First-principles data

Q: What does r2SCAN give for RbKPb$_{2}$Sb$_{2}$ (rubidium potassium lead antimonide) (P4mm, No. 99)?
A: The volume is 40.2 Å³/atom.